Computed values

At the HSE06 level, Ag4SSe3Te4Y4 [Cm] (remark: doubtful: it includes the strain energy of another functional's geometry) shows a mixing energy relative to YAgSeTe and YAgSTe in the R-3m structure of 3.491 meV/atom.
At the PBEsol level, Ag2SSeTe2Y2 [Cm] shows a mixing energy relative to YAgSeTe and YAgSTe in the R-3m structure of 9.255 meV/atom.